{"compound": "first transition state in the aqueous cleavage of the Zn-O bond of Zn(OH)(H2O)2-OZn(OH)(H2O)2 (a cluster model of an oxide of In, Ga, Zn or Sn, such as IGZO or ITO) by HBr", "system": "3 further explicit waters, etchant at 1 mol/L, its parts already together, a path on which the metal first binds the new group; at this point: Zn-Br forms", "method": "B3LYP-D4/C-PCM", "Zn-O distance (bond to the leaving group) [Å]": 1.998, "magnitude of the imaginary frequency [cm-1]": 56, "Zn-Br distance (forming bond) [Å]": 3.096, "angle between the forming bond and the bond to the leaving group [degrees]": 81}